HSE06 run on Sn7Ge in I-42m finished: calculated band gap = 0.00 eV
LDA+SOC run on BaRuAs in No. 129, +1% equibiaxial strain in (001) finished: calculated band gap = 0.00 eV